compound, space group, system, theory, average volume per atom [Å³ per atom]
scandium monogermanide, No. 63, "(100) biaxial strain, ε = +0.5%", DFT-PBEsol, 19
In2AlN3, No. 36, "(100) biaxial strain, ε = -2.4%", revPBE+D3(BJ), 13
HfZr2NbO8, No. 25, +1.6% axial strain in the [001] direction, DFT-PBE, 11
Ba2SrTi3O9, No. 25, +1% axial strain in the [010] direction, MACE-MPA-0 (machine-learned potential), 13